According to DFT (PBEsol), Ca2Ni (Pnma) has a formation energy of -0.11 eV per atom.
At the DFT (PBEsol) level, VTaO4 (P21/c) shows a formation energy of -2.65 eV per atom.
At the HSE06 hybrid DFT level, a neutral Ge vacancy defect (v$_{Ge}$) (site 4 of 4) in SnSi$_2$Ge$_3$ (P$\bar{4}$m2, no. 115) (supercell of 24 atoms) shows a calculated gap between filled and empty levels of 0.000 eV.
At the r2SCAN meta-GGA level, neutral Al on the Mg site (Al$_{Mg}$) in Mg-Ni-Al compound MgNi$_2$Al (Fm$\bar{3}$m, no. 225) (32 atoms per supercell, pure elements as reference) shows a formation energy of -1.22 eV.
At the r2SCAN meta-GGA level, Cu2GeSSe2 (Cm) shows a volume of 20.4 Å³ per atom.
At the DFT (PBEsol) level, a (110)-oriented film of Ag-Cu compound Ag$_3$Cu (film thickness ~8 Å, {100}-oriented with respect to the parent cubic axes, Zn in place of the outermost Ag) shows a mean distance to the nearest neighbour of 2.571 Å, a height between the outermost atoms of 5.686 Å and a distance from a replaced site to the nearest atom of the rest of the film of 2.516 Å.
According to HSEsol+SOC, Ga$_2$BAs$_2$Sb (Imm2, no. 44) has a calculated smallest direct gap of 1.597 eV and a hole mass (harmonic mean over directions) of 0.145 m_e.
At the DFT-LDA level, neutral Sn on the Si site (Sn$_{Si}$) (site 8 of 8) in Sn$_3$GeSi$_8$ (P3m1, no. 156) (48 atoms per supercell, pure elements as reference) (remark: doubtful: it includes the strain energy of another functional's geometry) shows a formation energy of 0.27 eV.